CsAgLaBr6 (C2) | r2SCAN+rVV10 | formation energy: -1.50 eV per atom
Ni6AlSn (P4/mmm) | DFT-r2SCAN | formation energy: -0.27 eV per atom
RbKNa2I4 (P2/m) | r2SCAN+rVV10 | formation energy: -1.57 eV per atom
RhPd2Sn4 (C2/m) | DFT-r2SCAN | formation energy: -0.40 eV per atom